Calculated properties

We ran TASK on r2SCAN geometries on magnesium-doped AlAs (F-43m) with a dopant concentration of 3.4×10²⁰ atoms/cm³ (1.56% of the aluminum replaced) (periodic dopants in charge state q = 0, undoped lattice parameters from r2SCAN, w/o SOC) (remark: not checked against measurements) and found that its ΔE on doping of the lowest split VBM level is -0.273 eV, its spectral weight carried by the lowest component of the split valence band maximum is 10 %, its E<sub>v</sub>(doped) − E<sub>v</sub>(undoped) for the second-lowest sublevel of the split edge is 0.058 eV and its share of the valence-band-edge spectral weight in the second-lowest split level is 90 %.
We ran r2SCAN meta-GGA on 3C-SiC (F-43m) containing 3.0×10²¹ cm⁻³ of substitutional Tl_C (6.25% of the C sublattice) (periodic dopants in charge state q = 0, undoped lattice parameters from r2SCAN, w/o SOC) (remark: not checked against measurements; the valence band edge is ill-defined) and found that its ΔE<sub>VBM</sub> (doped − undoped, lowest sublevel, maj. spin) is -0.569 eV, its majority-spin spectral weight of the lowest VBM sublevel is 68 %, its majority-spin VB edge shift (doped − undoped), second-lowest split level is 1.992 eV and its spectral weight of the 2nd-lowest sublevel of the split VB edge for majority spin is 23 %.
When Se-substituted 4H-SiC (P63mc, 2.78% of C atoms replaced, dopant density 1.3×10²¹ cm⁻³) (neutral dopants in a periodic cell, on a hexagonal site adjacent to 4 Si, pure-host r2SCAN lattice, site symmetry m, spin-orbit coupling excluded) is calculated with TASK on r2SCAN geometries (remark: not checked against measurements; another form is close in energy, and other methods may prefer it), the ΔE on doping of the lowest split VBM level is -0.033 eV, the spectral weight carried by the lowest component of the split valence band maximum is 48 %, the E<sub>v</sub>(doped) − E<sub>v</sub>(undoped) for the second-lowest sublevel of the split edge is 0.031 eV and the share of the valence-band-edge spectral weight in the second-lowest split level is 44 %.
When 3C-SiC (F-43m) with Mg on 3.12% of the C sites (1.5×10²¹ cm⁻³) (periodic array of neutral dopants, at the undoped r2SCAN lattice, site symmetry 3m, no spin-orbit coupling) is calculated with LAK on r2SCAN geometries (remark: not checked against measurements; another form is close in energy, and other methods may prefer it), the ΔE on doping of the lowest split VBM level is -0.172 eV, the spectral weight carried by the lowest component of the split valence band maximum is 78 %, the E<sub>v</sub>(doped) − E<sub>v</sub>(undoped) for the second-lowest sublevel of the split edge is 1.574 eV and the share of the valence-band-edge spectral weight in the second-lowest split level is 10 %.
When Bi-doped GaN (P63mc, 1.39% of N sites substituted, 6.1×10²⁰ cm⁻³) (periodic dopants in charge state q = 0, undoped lattice parameters from r2SCAN, w/o SOC) is calculated with r2SCAN meta-GGA (remark: not checked against measurements), the ΔE on doping of the lowest split VBM level is -0.079 eV, the spectral weight carried by the lowest component of the split valence band maximum is 81 %, the E<sub>v</sub>(doped) − E<sub>v</sub>(undoped) for the second-lowest sublevel of the split edge is 0.945 eV and the share of the valence-band-edge spectral weight in the second-lowest split level is 11 %.
We ran TASK on r2SCAN geometries on InGaZnO<sub>4</sub>:I (R3m, 6.25% substitution on the O site, [I] = 3.1×10²¹ cm⁻³) (Ga and Zn on distinct layers, neutral supercell dopants, site coordinated by 1 Ga + 3 Zn, host r2SCAN lattice constants, SOC neglected) (remark: not checked against measurements; the structure may be peculiar to so small a cell; its carriers are neither clearly free nor bound; the valence band edge is ill-defined) and found that its ΔE on doping of the lowest split VBM level is -0.564 eV, its spectral weight carried by the lowest component of the split valence band maximum is 21 %, its E<sub>v</sub>(doped) − E<sub>v</sub>(undoped) for the second-lowest sublevel of the split edge is 0.058 eV and its share of the valence-band-edge spectral weight in the second-lowest split level is 37 %.
We ran HSE06 on r2SCAN+rVV10 geometries on 2H-MoS2 (P63/mmc) with Zr on 4.17% of the Mo sites (7.7×10²⁰ cm⁻³) (bulk layered crystal, periodic array of neutral dopants, at the undoped r2SCAN+rVV10 lattice, no spin-orbit coupling) (remark: not checked against measurements; the valence band edge is ill-defined) and found that its ΔE on doping of the lowest split VBM level is -0.643 eV, its spectral weight carried by the lowest component of the split valence band maximum is 16 %, its E<sub>v</sub>(doped) − E<sub>v</sub>(undoped) for the second-lowest sublevel of the split edge is 0.258 eV and its share of the valence-band-edge spectral weight in the second-lowest split level is 81 %.